According to r2SCAN+U, Mn8VSi15O40 (P-1) (remark: the magnetic order is undecided) has a magnetic moment of 0.3 μB/atom.
At the r2SCAN+U level, CsMo(SO4)2 (P-3) (remark: the magnetic order is undecided) shows a magnetic moment of 0.2 μB/atom.
According to r2SCAN, the (100) surface of Tl11CuPa4F32 (Pm) has a surface energy of 0.2 J/m2.
According to r2SCAN, Nb2PSe2 (P21/m) has a bulk modulus of 86 GPa.
At the HSE06 level, Ca3MnN3 (R-3c) shows a computed band gap of 0.0 eV.
According to r2SCAN, monoclinic Au<sub>4</sub>C<sub>6</sub>Nb<sub>2</sub>Ta<sub>7</sub> (P2/m) has a density of 14.56 g/cm³, an energy above competing phases of 15 meV/atom and a cohesive energy of 7.24 eV/atom.
At the r2SCAN level, tetragonal NiPt<sub>8</sub> (I4/mmm) shows a formation energy of 0.0 eV/atom.
According to r2SCAN, M-O<sub>4</sub>TaY(010) surface (C2/c) has a surface energy of 0.8 J/m2.
According to r2SCAN+rVV10, hexagonal Ir<sub>3</sub>Mo<sub>3</sub>Si (P6<sub>3</sub>/m) has a volume of 14 Å³/atom.
According to r2SCAN, rhombohedral Ir<sub>4</sub>LaSr (R-3m) has a shear modulus of 46 GPa and a Young's modulus of 126 GPa.
According to r2SCAN, Sc3C2Br (P-3m1) has a formation energy of -1.1 eV/atom.
At the r2SCAN+rVV10 level, monoclinic AsCsS<sub>3</sub> (P2<sub>1</sub>) shows a formation energy of -0.7 eV/atom.